Calculated properties

B₄TaV (space group Immm, #71) | revPBE (remark: doubtful: it includes the strain energy of another functional's geometry) | formation energy referenced to the P6/mmm phases of TaB₂ and VB₂: 7.368 meV atom⁻¹